r2SCAN run on Ti2Ni2IrPtAl2 (No. 115) finished: sizes of spin moments (with spin-orbit coupling, Ni) = 0.53 μB
r2SCAN run on PdPt5Ag2 (No. 139) finished: sizes of spin moments (with spin-orbit coupling, Pt) = 0.00 μB, net spin moment (with spin-orbit coupling) = 0.00 μB per formula unit
r2SCAN run on RaMnAm2S5 (No. 140) finished: sizes of spin moments (with spin-orbit coupling, Mn) = 3.87 μB, sizes of spin moments (with spin-orbit coupling, Am) = 5.79 μB, net spin moment (with spin-orbit coupling) = 16.69 μB per formula unit
r2SCAN run on Am2Sn2O7 (No. 227) finished: sizes of spin moments (with spin-orbit coupling, Am) = 5.22 μB, net spin moment (with spin-orbit coupling) = 11.70 μB per formula unit
r2SCAN run on K2HfIrO6 (No. 225) finished: sizes of spin moments (with spin-orbit coupling, Ir) = 0.91 μB, sizes of spin moments (with spin-orbit coupling, O) = 0.14 μB
r2SCAN run on SrRuTaO6 (No. 149) finished: sizes of spin moments (with spin-orbit coupling, Ru) = 1.61 μB
r2SCAN+rVV10 run on K2BaNpSe4 (No. 10) finished: sizes of spin moments (with spin-orbit coupling, Np) = 2.91 μB, net spin moment (with spin-orbit coupling) = 2.88 μB per formula unit
r2SCAN run on ScHfCoZn (No. 99) finished: sizes of spin moments (with spin-orbit coupling, Co) = 1.42 μB